According to rev-vdW-DF2, TiPt₂Ni (space group I4/mmm) has a mean atomic volume of 14.0 A^3/atom. At the SevenNet-0 (machine-learned potential) level, Ca₂Ge₃O₈ (space group C2/m) shows a lowest optical phonon frequency at Γ (imaginary shown as negative) of 118.2 1/cm. According to LDA, BeZnS2 (space group P-4m2) has a theoretical band gap Eg of 2.83 eV. According to PBEsol, CaAg₃Ga₂ (space group Cmmm) ((001) biaxial strain, ε = -2%) has a density of states N(E) averaged over approximately EF ± 0.2 eV of 0.319 states/eV per atom and an average in-plane normal stress (+ tensile, − compressive) of -3.225 GPa. According to HSE06, InGaBAlAs₄ (space group Pm) (same cell size and shape as InGaBAlP₄) has a theoretical smallest valence-to-conduction band gap at the same k-point of 0.745 eV. According to PET-OMAD-S (machine-learned potential), Mg₄SSe₃ (space group Pm-3m) (-1.6% [110] uniaxial strain) has an average lattice thermal conductivity at room temperature of 7.785 W/m·K and an orientation-averaged phonon thermal conductivity at room temperature for isotopically pure material of 7.938 W/m·K. At the SevenNet-l3i5+D3(BJ) (machine-learned potential) level, Ba₂LuAsO₆ (space group Fm-3m) (remark: without LO-TO splitting) shows a highest optical phonon frequency at Γ of 721 1/cm. At the HSE06 level, Li2MgCdBiSb (space group Pmm2) (+5.4% shear strain between [001] and [100]) shows a theoretical band gap Eg of 0.82 eV.